## BaAg (Pnma), (210) surface
r2SCAN+rVV10 results
surface energy: 0.56 J/m²

## Ho₂Sc₃Se₆ (C2/m, monoclinic)
r2SCAN+rVV10 results
remark: 4f levels left out
computed band gap: 0.00 eV

## beta-Ca₃Al₂N₄
DFT-r2SCAN results
computed band gap: 2.96 eV

## RbAs (P212121)
an independent-particle absorption spectrum (r2SCAN, shifted to HSE06's gap) results
long-wave birefringence by independent particles: 0.571
spread of the onset of absorption between polarisations: 0.47 eV
long-wave refractive index by independent particles: 2.59
electronic permittivity by independent particles: 6.69
computed height of the onset of absorption above the band gap: 0.02 eV